Calculated properties

RuMoWV (110) surface (F-43m), slab thickness = 4.3 Å by PBEsol+DMFT -> largest lasting moment of a d shell in the paramagnet 0.193 μB, largest instantaneous moment of a d shell 1.870 μB, mass enhancement of the quasiparticles 1.151
Ni2ScSb (P63/mmc) by PBEsol+DMFT -> largest lasting moment of a d shell in the paramagnet 0.066 μB, largest instantaneous moment of a d shell 0.968 μB, mass enhancement of the quasiparticles 1.233